r2SCAN predicts that a free-standing [110] nanowire (d = 0.82 nm) of Ir [No. 225] (periodic cell containing 10 atoms) has a fractional coordination loss 1 − ⟨Z⟩/Z_bulk of the ideal cut (neighbors within 3.27 Å) of 30 % and a ratio of undercoordinated to total atoms N_uc/N_tot for the ideal bulk truncation of 80 %.
DD-PBE0 on r2SCAN geometries gives an extra Ru atom in organosilicate glass (SiCOH) with CH2 as a quarter of its bridges (charge +3, Fermi level at mid-gap, mean over cells' lowest sites) (remark: not checked against measurements; the glass is a bond-switching model; charge or spin leaves the guest in some cells; an electronic state is unsure) a formation energy with μ_Ru set to the energy of an isolated Ru atom of 5.14 eV.
HSE06 on r2SCAN+rVV10 geometries predicts that a free-standing (010) film of 6 cation layers cut from monoclinic (P21/c) Hf0.5Zr0.5O2 (Hf and Zr in alternate planes, with 1 × (O replaced by 2 Cl) on each face per 27 Å² cell) (remark: not checked against measurements; the k-mesh can miss a band edge) has an IE (higher-E_vac face) of 8.46 eV, an ionization energy of the surface with the lower vacuum level of 7.99 eV, an electron affinity of the surface with the higher vacuum level of 3.94 eV, an electron affinity (E_vac − E_C), lower-E_vac surface of 3.47 eV and a computed band gap (counting any surface states) of 4.52 eV.
B2GP-PLYP-D3(BJ)//ωB97X-D3(BJ) gives dissociative ionization of gaseous BF(OH)2 into B(OH)2 + F⁺ + 2 e⁻ by electron impact (remark: not checked against measurements) a 0 K thermochemical threshold energy of 24.54 eV.